Calculated properties

r2SCAN+rVV10 gives I4/mmm HfH2(101) on Fm-3m Ar(111), fit 4 (remark: this method failed a lab check: work of separation) a work of separation of 0.158 J/m^2. r2SCAN+rVV10 predicts that orthorhombic AlInN2(100) [wurtzite (11-20)] deposited on trigonal Pr2O2Se(01-11) has a work of separation of 1.54 J/m^2, a shortest nearest-neighbor distance across the interface of 1.78 Å and an interface dipole potential step ΔV of 0.741 eV. r2SCAN+rVV10 gives Pnma Pt3Ge2(100) on R-3m BaNiF6(10-10) (remark: this method failed a lab check: work of separation) a work of separation of 1.04 J/m^2. r2SCAN+rVV10 predicts that Im-3m Ta(110) on P2/c GdTaO4(010) (remark: this method failed a lab check: work of separation) has a work of separation of 1.80 J/m^2.